Calculated properties

| Formula | Symmetry | System | Functional | Remark | Result |
|---|---|---|---|---|---|
| ordered Ge0.2Si0.8C | No. 160 | - | GFN1-xTB (tight binding) | - | mean atomic volume 11.7 Å³/atom |
| PZT 50/50 | No. 160 | - | PBEsol | - | ΔE (vs. Amm2 phase) -5.52 meV atom⁻¹ |
| Ti2NbN3 | No. 164 | (0001) biaxial strain, ε = -1.2% | rSCAN | - | near-Fermi-level density of states (DOS, window half-width ≈ 0.2 eV) 0.441 states/eV per atom |
| Al3PSb2 | No. 119 | - | RPBE | - | mean atomic volume 27.4 Å³/atom |
| monoclinic silver(I) carbonate | - | - | PBEsol | - | average electron effective mass 0.79 m_0 |
| GaAlBN3 | No. 38 | - | LDA | - | average electron effective mass 0.36 m_0 |
| CuZnO2 | No. 160 | - | r2SCAN | - | mean atomic volume 11.5 Å³/atom |
| rhombohedral BiAlO3 | - | (0001) biaxial strain, ε = +2% | r2SCAN | - | E_strain 10.64 meV atom⁻¹; half-trace of the in-plane stress tensor (compression negative) 7.852 GPa |
| LaSc2S4Br | No. 123 | shear strain of +4.5% between the [001] and [100] directions | PBEsol | doubtful | average high-frequency dielectric constant 6.168; polarization-averaged long-wavelength refractive index 2.484 |
| LiVOF3 | No. 4 | - | r2SCAN | - | magnetization M 0.17 μB per atom |
| RuPd2NiGe2 | No. 115 | (001) biaxial strain, ε = +1% | r2SCAN | - | mean atomic volume 14.5 Å³/atom |
| Ta3Nb3V2N8 | No. 156 | uniaxially strained by -1% along [11-20] | PBEsol | - | mean atomic volume 10.1 Å³/atom |
| LiAlS2 | P3m1 | - | LDA | - | average electron effective mass 0.26 m_0 |
| 1T-titanium diselenide | No. 164 | (0001) biaxial strain, ε = -2.4% | PBE+D3(BJ) | without LO-TO splitting | maximum zone-center phonon frequency (no LO-TO splitting) 326 1/cm |
| ordered Ga0.5Al1.5O3 | No. 8 | +2% (100) biaxial strain, out-of-plane dimension fixed | PBE | - | average electron effective mass 0.33 m_0 |
| HfSi3C4 | No. 156 | - | GFN1-xTB (tight binding) | - | mean atomic volume 12.5 Å³/atom |